DFT results

Within PBE, the (100) facet of orthorhombic Cu2SrO3 in Pmmn (8.0 Å film) is found to have a D(E) averaged from about 0.2 eV below to about 0.2 eV above E_F of 0.718 states/eV per atom.